Computed values

At the r2SCAN+rVV10 level, Bi2 Cs2 Pb1 [C2/m] shows a magnetic moment per atom of 0.00 μB per atom.
At the r2SCAN+rVV10 level, Ag4 Te4 Tl5 [I4/m] shows a magnetic moment per atom of 0.00 μB per atom.